Q: What does r²SCAN+rVV10 give for NaLa2FeO6 (sodium lanthanum iron oxide) (space group No. 14)?
A: The formation energy is -2.74 eV atom⁻¹.

Task: estimate the r²SCAN+U result for LiNd3CuHf(SO4)4(TeO3)4 (space group P1).
Answer: formation energy -2.12 eV atom⁻¹

Q: What does r²SCAN+rVV10 give for Cs4HfTiAs4 (cesium hafnium titanium arsenide) (space group No. 23)?
A: The formation energy is -0.84 eV atom⁻¹.

Task: estimate the r²SCAN result for the Ti-Ta-Mo-Ru compound Ti2TaMo2Ru2 (space group No. 62).
Answer: formation energy -0.52 eV atom⁻¹

Q: What does r²SCAN+rVV10 give for MoN2H2 (space group R3m)?
A: The formation energy is -0.57 eV atom⁻¹.

Q: What does r²SCAN give for Gd6O(CO3)6(OH)4 (space group No. 143)?
A: The formation energy is -2.37 eV atom⁻¹.

Task: estimate the r²SCAN result for Sr2SnO3 (strontium tin oxide) (space group No. 14).
Answer: formation energy -2.46 eV atom⁻¹

Q: What does r²SCAN give for BaYAgSe3 (space group Cmcm)?
A: The formation energy is -1.81 eV atom⁻¹.